Computed values

According to B3LYP-D4/C-PCM with no outer waters, aqueous [Mn(C3H4N2)2(H2O)4]²⁺ (octahedral, sextet, ligand bound by 2 ring N, protonated at ring N ×2; ligand, in any protonation state: imidazole) has a manganese–ring nitrogen bond length of 2.187 angstrom, a shortest bond distance between manganese and an aqua ligand of 2.253 angstrom and a longest Mn–OH2 bond length of 2.268 angstrom.